Simulation summary

[r²SCAN+rVV10] aniline adsorbed on α-cristobalite SiO2(101) with 4.9 single silanols per nm², molecular adsorption, coverage 0.61 nm⁻²: deformation energy of the surface = 0.17 eV, deformation energy of the adsorbate = 0.02 eV, interaction energy of the deformed adsorbate and surface = -1.04 eV, nonlocal dispersion term of the adsorption energy = -0.29 eV